DFT results

When PbMn2F6 (space group P-31m) is calculated with mBJ, the mean electron mass is 0.81 m_e.